First-principles data

Compound & Symmetry & Functional & E$_{form}$ [eV per atom] \\
\hline
Cu$_2$CdSiSSe$_3$ & Cm & PBEsol & -0.41 \\